Simulation summary

Au2YMg (space group #123), (110) slab, 4.8 Å thin film / HSE06 (remark: doubtful: it includes the strain energy of another functional's geometry) / surface energy: 0.88 J/m²
Ba2GeO4 (space group #139), (001) slab, 6.5 Å thin film / r2SCAN / surface energy: 0.38 J/m²